DFT results

r2SCAN+rVV10 gives monoclinic Tm(OH)2Cl (P2_1/m, No. 11) (T = 300 K) a lattice thermal conductivity (a) of 5.2 W/(m K), a lattice thermal conductivity (b) of 8.5 W/(m K) and a lattice thermal conductivity (c) of 3.2 W/(m K). r2SCAN+U predicts that FeP3O11 (C2/c) (at 300 K) has a lattice thermal conductivity (a) of 3.9 W/(m K), a lattice thermal conductivity (b) of 1.5 W/(m K) and a lattice thermal conductivity (c) of 2.8 W/(m K). r2SCAN+U predicts that monoclinic AlCrW2O8 (P2/c, No. 13) (T = 300 K) has a lattice thermal conductivity (a) of 11 W/(m K), a lattice thermal conductivity (b) of 9.1 W/(m K) and a lattice thermal conductivity (c) of 9.8 W/(m K). r2SCAN gives trigonal LaGeSbO6 (P312, No. 149) (T = 300 K) a lattice thermal conductivity (a) of 10 W/(m K), a lattice thermal conductivity (b) of 10 W/(m K) and a lattice thermal conductivity (c) of 7.6 W/(m K). r2SCAN predicts that perovskite SrIrO3 (Pnma, No. 62) (T = 300 K) has a lattice thermal conductivity (a) of 3.6 W/(m K), a lattice thermal conductivity (b) of 4.0 W/(m K) and a lattice thermal conductivity (c) of 3.8 W/(m K). r2SCAN+U predicts that trigonal CoSnTeO6 (P-31c, No. 163) (T = 600 K) has a lattice thermal conductivity (a) of 4.3 W/(m K), a lattice thermal conductivity (b) of 4.3 W/(m K) and a lattice thermal conductivity (c) of 3.2 W/(m K). r2SCAN gives trigonal Rb2TcF6 (P-3m1, No. 164) (T = 300 K) a lattice thermal conductivity of 1.2 W/(m K), an isotopically pure lattice thermal conductivity of 1.2 W/(m K), a lattice thermal conductivity in 100 nm grains of 1.1 W/(m K), a lattice thermal diffusivity of 0.53 mm²/s, an isochoric heat capacity of 2.19 MJ/(m³ K) and a heat capacity weighted anharmonic linewidth percent of frequency of 5.3. r2SCAN predicts that BaMgB2O5 (P21/c) (at 600 K) has a lattice thermal conductivity of 1.2 W/(m K), an isotopically pure lattice thermal conductivity of 1.2 W/(m K), a lattice thermal conductivity in 100 nm grains of 1.1 W/(m K), a lattice thermal diffusivity of 0.42 mm²/s, an isochoric heat capacity of 2.84 MJ/(m³ K) and a heat capacity weighted anharmonic linewidth percent of frequency of 6.2. r2SCAN gives trigonal Gd2CF2 (P-3m1, No. 164) (T = 600 K) a lattice thermal conductivity (a) of 3.3 W/(m K), a lattice thermal conductivity (b) of 3.3 W/(m K) and a lattice thermal conductivity (c) of 2.1 W/(m K). r2SCAN gives La2Si2O7 (P1) (at 300 K) a lattice thermal conductivity of 2.1 W/(m K), an isotopically pure lattice thermal conductivity of 2.1 W/(m K), a lattice thermal conductivity in 100 nm grains of 1.6 W/(m K), a lattice thermal diffusivity of 0.96 mm²/s, an isochoric heat capacity of 2.18 MJ/(m³ K) and a heat capacity weighted anharmonic linewidth percent of frequency of 2.0. r2SCAN predicts that monoclinic V3S4 (C2/m, No. 12) (T = 300 K) has a lattice thermal conductivity of 12 W/(m K), an isotopically pure lattice thermal conductivity of 12 W/(m K), a lattice thermal conductivity in 100 nm grains of 7.5 W/(m K), a lattice thermal diffusivity of 5.7 mm²/s, an isochoric heat capacity of 2.19 MJ/(m³ K) and a heat capacity weighted anharmonic linewidth percent of frequency of 0.68. r2SCAN predicts that orthorhombic RbFe2S3 (Cmcm, No. 63) (T = 600 K) has a lattice thermal conductivity of 0.74 W/(m K), an isotopically pure lattice thermal conductivity of 0.75 W/(m K), a lattice thermal conductivity in 100 nm grains of 0.70 W/(m K), a lattice thermal diffusivity of 0.44 mm²/s, an isochoric heat capacity of 1.67 MJ/(m³ K) and a heat capacity weighted anharmonic linewidth percent of frequency of 7.6. r2SCAN predicts that triclinic LiCdBO3 (P-1, No. 2) (T = 300 K) has a lattice thermal conductivity of 6.1 W/(m K), an isotopically pure lattice thermal conductivity of 6.3 W/(m K), a lattice thermal conductivity in 100 nm grains of 3.3 W/(m K), a lattice thermal diffusivity of 2.4 mm²/s, an isochoric heat capacity of 2.52 MJ/(m³ K) and a heat capacity weighted anharmonic linewidth percent of frequency of 2.6. r2SCAN+rVV10 gives orthorhombic Sn2SeS (Pmn2_1, No. 31) (T = 300 K) a lattice thermal conductivity of 1.8 W/(m K), an isotopically pure lattice thermal conductivity of 1.8 W/(m K), a lattice thermal conductivity in 100 nm grains of 1.4 W/(m K), a lattice thermal diffusivity of 1.1 mm²/s, an isochoric heat capacity of 1.54 MJ/(m³ K) and a heat capacity weighted anharmonic linewidth percent of frequency of 2.1. r2SCAN gives monoclinic Ag2Ga2TeS3 (C2, No. 5) (T = 300 K) a lattice thermal conductivity (a) of 0.67 W/(m K), a lattice thermal conductivity (b) of 0.57 W/(m K) and a lattice thermal conductivity (c) of 0.70 W/(m K). r2SCAN+rVV10 gives rhombohedral Ba2PtSe (R-3m, No. 166) (T = 300 K) a lattice thermal conductivity of 2.9 W/(m K), an isotopically pure lattice thermal conductivity of 2.9 W/(m K), a lattice thermal conductivity in 100 nm grains of 2.3 W/(m K), a lattice thermal diffusivity of 2.4 mm²/s, an isochoric heat capacity of 1.20 MJ/(m³ K) and a heat capacity weighted anharmonic linewidth percent of frequency of 1.3.